Computed values

With PBEsol, we obtain for Pb6S5Se in No. 12 (-1.5% biaxial strain parallel to (100)) a unit cell dimension a of 13.40 Å, a b-axis lattice constant of 5.847 Å, a c of 8.273 Å, a density of 7.988 g cm⁻³, a mean NN distance of 2.924 Å and a min. S–1NN distance of 2.924 Å. Calculations on Zr2AlN MAX phase with PBE yield a unit cell dimension a of 3.253 Å, a c of 14.41 Å, a density of 5.616 g cm⁻³, a mean NN distance of 2.451 Å, a min. N–1NN distance of 2.270 Å and a longest N bond length in the first coordination shell of 2.270 Å. Calculations on Cs2CdSnBr5Cl in No. 38 (at 2 GPa) with PBEsol yield a unit cell dimension a of 5.563 Å, a b-axis lattice constant of 10.98 Å, a c of 10.71 Å, a density of 4.731 g cm⁻³, a mean NN distance of 2.892 Å and a min. Cl–1NN distance of 2.543 Å. With PBEsol, we obtain for ordered Ba0.75Sr0.25Si2 in No. 65 (+0.8% biaxial strain parallel to (001)) a unit cell dimension a of 8.395 Å, a b-axis lattice constant of 9.892 Å, a c of 6.983 Å, a density of 4.148 g cm⁻³, a mean NN distance of 2.706 Å and a min. Sr–1NN distance of 3.347 Å. Calculations on KLaBiTaO6 in No. 99 with PBE yield a unit cell dimension a of 4.034 Å, a c of 10.20 Å, a density of 6.645 g cm⁻³ and a mean NN distance of 2.185 Å. Calculations on AlBN2 in No. 51 with rev-vdW-DF2 yield a unit cell dimension a of 6.759 Å, a b-axis lattice constant of 2.755 Å, a c of 5.013 Å, a density of 2.341 g cm⁻³, a mean NN distance of 1.542 Å and a min. N–1NN distance of 1.436 Å. With PBE+D3(BJ), we obtain for ordered Al2Se1.5Te1.5 in No. 10 (-1.5% biaxial strain parallel to (001)) a unit cell dimension a of 6.511 Å, a b-axis lattice constant of 3.764 Å, a c of 9.747 Å, a density of 5.153 g cm⁻³, a mean NN distance of 2.573 Å and a min. Te–1NN distance of 2.638 Å. With LDA, we obtain for a sheet of PbTiBr6 a unit cell dimension a of 6.882 Å, a mean NN distance of 2.542 Å, a separation of the outermost nuclei along the surface normal of 2.935 Å, a min. Ti–1NN distance of 2.489 Å and a longest Ti bond length in the first coordination shell of 2.489 Å. With PBEsol, we obtain for TiTaRu2 in No. 123 (-1% biaxial strain parallel to (110)) a unit cell dimension a of 3.066 Å, a c of 6.237 Å, a density of 12.21 g cm⁻³, a mean NN distance of 2.634 Å, a min. Ti–1NN distance of 2.616 Å and a longest Ti bond length in the first coordination shell of 2.653 Å. Calculations on Ag3CuNi2Sn2 in Pm (+1% uniaxial strain along [001]) with r²SCAN yield a unit cell dimension a of 5.119 Å, a b-axis lattice constant of 4.436 Å, a c of 5.628 Å, a density of 9.644 g cm⁻³, a mean NN distance of 2.673 Å and a min. Cu–1NN distance of 2.668 Å. Calculations on ordered Hf0.5Ti0.5VN2 in No. 10 (+3% biaxial strain parallel to (001)) with PBEsol yield a unit cell dimension a of 5.282 Å, a b-axis lattice constant of 3.095 Å, a c of 5.104 Å, a density of 8.176 g cm⁻³, a mean NN distance of 2.115 Å and a min. V–1NN distance of 2.090 Å. With PBE, we obtain for ErMn2BSi in No. 63 a unit cell dimension a of 3.864 Å, a b-axis lattice constant of 10.44 Å and a c of 6.926 Å.